[DFT-r2SCAN] polar o-ZrO₂ co-doped on the cation sublattice with Si (3.12%) and Ti (3.12%), no applied stress, one SQS realization with cell contents Zr₃₀SiTiO₆₄ (remark: not checked against measurements; the polar phase is strongly distorted): Hill average of the bulk modulus, KH = 193 GPa, VRH shear modulus = 75 GPa
[HISS] V_N defect in the interface region of Si₃N₄ on GaN(11̄00), Si₃N₄ (amorphous), 5.2 Å in from interface 2, site with silicon coordination 3, μe at the GaN valence band top, energy referred to N₂ molecules (remark: one site in one model; its rebonding leaves an atom further out short of a bond; not checked against measurements): ΔEf, charge state +3 = -6.61 eV, ΔEf, charge state +2 = -3.41 eV
[DFT-PBEsol] amorphous HfO₂ with 6.7 F atoms/nm², band of the symmetric Hf-F stretch of F bonded to two Hf (one mode per cell), in-plane cell area of 1.2 nm² (remark: one small patch, and a learned potential made the glass): average length of the stretching bonds = 2.112 Å
[TASK] V_O defect in the interface region of Al₂O₃ on Al₀.₂₅Ga₀.₇₅N(0001), Ga-face (0001) Al₀.₂₅Ga₀.₇₅N/amorphous Al₂O₃ interface 1, 0.8 Å on the a-Al₂O₃ side, bonded to 2 Al + 1 Ga (remark: one site in one model; a metastable level in HSE06; a lower structure may be missing; the same calculation in HSE06 missed its lab check): (+2/+1) charge transition level above the VBM of Al₀.₂₅Ga₀.₇₅N = 1.74 eV
[r²SCAN-D4 on a saddle from the learned potential OrbMol-v2] gas-phase ligand-exchange reaction Zr(C₂H₅)Cl₃ + Zn(C₂H₅)₂ → Zr(C₂H₅)₂Cl₂ + Zn(C₂H₅)Cl (remark: not checked against measurements; DFT didn't confirm this saddle): electronic energy of the singlet transition state relative to the separated reactants = -17.5 kJ mol⁻¹
[harmonic transition-state theory on r²SCAN+rVV10//rev-vdW-DF2] SiHCl₃* dissociation to SiHCl₂* + Cl* over I-precovered (5.9 nm⁻²), Si-terminated C54-TiSi₂(111), in-plane cell area 1.36 nm² (remark: the same calculation in rev-vdW-DF2 missed its lab check on clean surfaces' barriers; the surface itself rearranges; an adsorbed state may be short-lived; the layer has a lower arrangement that the search missed; only an estimate, as no saddle converged): 300 °C reverse rate constant per site at unit coverages, log10(k/s⁻¹) = -1.2
[optB88-vdW//rev-vdW-DF2] reaction Rh(acac)(cod)(g) + 21/2 O3(g) → Rh(s) + 11 CO2(g) + 2 CO(g) + 19/2 H2O(g), acac: acetylacetonate, cod: 1,5-cyclooctadiene (remark: this method missed its lab check, putting depositions too far uphill): ΔE_rxn (electronic) = -76.93 eV, reaction free energy at 200 °C with each gas at 1 bar = -84.48 eV, reaction free energy at 300 °C with each gas at 1 bar = -86.09 eV, reaction free energy at 400 °C with each gas at 1 bar = -87.69 eV
[PBEsol on HSE06 geometries] beta-Ga₂O₃, Ag at the Ga position (Ag_{Ga}), charge -1, spin 1/2, on the Ga site with 6 O at a mean 2.00 Å, about C1 symmetry, nucleus: Ga with 6 O at 1.95 to 2.10 Å, 3.14 Å from the atom with the most spin: e²qQ/h for ⁶⁹Ga = 13.8 MHz, Voronoi atomic spin population ρ = -0.001 electrons
[LC-ωPBE-D3(BJ)/SMD//B3LYP-D4] Ta–N bond scission in TaO(OH)₂-NHTaO(OH)₂ (oxidized Ta nitride surface cluster) by aqueous H₂O₂ with retention of the O–O bond, 3 extra explicit H2O, [etchant] = 1 M, incoming ligand coordinates to the metal first (remark: this method missed its lab check; includes the metal's uptake of water; the metal may hold too few waters; forms with a further bridge, which can be much lower, were left out): Gibbs free energy of association of the separated reactants into the reactant complex at 25 °C = -107.8 kJ mol⁻¹, Gibbs free energy change at 25 °C from the separated reactants to transition state 1 (Ta-O bond-forming step) = -100.2 kJ mol⁻¹, G_rel of the 1st intermediate (intact bond, new metal-bound group other than H2O, T = 25 °C, referenced to separated reactants) = -118.8 kJ mol⁻¹, ΔG of the second intermediate vs. separated reactants (bond intact, new ligand other than H2O on the metal, 25 °C) = -119.2 kJ mol⁻¹, G(TS3, Ta-N breaking) − ΣG(isolated reactants) at 25 °C = -75.8 kJ mol⁻¹
[LDA on r²SCAN+rVV10 geometries] free-standing SnO₂(110) thin film (rutile, P42/mnm, 6 cation layers), 2×1 cell, bare, 2 In_Sn + 1 V_O per 43 Å² cell, dopants in the second cation layer (remark: not checked against measurements): solution energy (taking up bixbyite In2O3 and giving off rutile SnO2) = 1.050 eV per In, change in vacuum-level offset upon doping (face nearer the dopants minus far face) = -0.02 eV
[harmonic transition-state theory on RPBE//rev-vdW-DF2] CH₃CH₂OH* → CH₃CH₂O* + H* on Ru(0001) at a DMPD precoverage of 1.3 nm⁻², 1.59 nm² cell, dmpd: 2,4-dimethylpentadienyl (remark: any barrier to entering the layer is left out): log10 of the reactive sticking probability at 300 °C, assuming no blocking by the layer = -9.7
[ωB97M-V/C-PCM//B3LYP-D4] reaction of water with Ge(OH)₃-OSiH₃ (SiGe oxide cluster model) that breaks the Ge–O bond in aqueous solution, 1 additional explicit water molecule(s), neat water, associative pathway (remark: this method missed its lab check): Gibbs free energy of activation ΔG‡ at 25 °C for the greatest climb from the reactants or any previously reached minimum = 79.0 kJ mol⁻¹, log10(k_Eyring/s⁻¹) per bond at 25 °C in pure water = -1.0